Formula, Symmetry, Functional, Bulk modulus [GPa]
RbTl2BiSe3, No. 198, r²SCAN+rVV10, 21
Na2HfO3, No. 12, r²SCAN+rVV10, 98